Calculated properties

* monoclinic HfO2 (P21/c), Sn on Hf's site next to interstitial N, charge +2, spin 1/2, about C1 symmetry: HSE06 hybrid DFT net spin on all the Hf atoms 0.01 electrons, net spin on all the N atoms 0.67 electrons, net spin on all the O atoms 0.32 electrons, net spin on all the Sn atoms 0.00 electrons